bare Ru(0001) versus amorphous Si3N4 with surface densities of 4.3 nm⁻² NH2 and 4.3 nm⁻² NH, initial uptake of bis(2,4-dimethylpentadienyl)ruthenium after the inhibitor aniline (100 Pa; a layer with a one-molecule gap in each cell wherever it stays), precursor at 10 Pa
functional: transition-state theory on rev-vdW-DF2//r2SCAN+rVV10 (no better than guessing on published processes)
remark: this method missed its lab check on sticking probabilities; first steps on ideal surfaces, not a film's selectivity; one patch of a glass that a learned potential made; the slab has a lower form; this approach missed its lab check on selectivity; uptake on Ru(0001) may be too high
log10 of the uptake rate on Ru(0001) over that on Si3N4 (150 °C): 13.0
log10 of the uptake rate on Ru(0001) over that on Si3N4 (250 °C): 10.3
log10 of the uptake rate on Ru(0001) over that on Si3N4 (350 °C): 9.2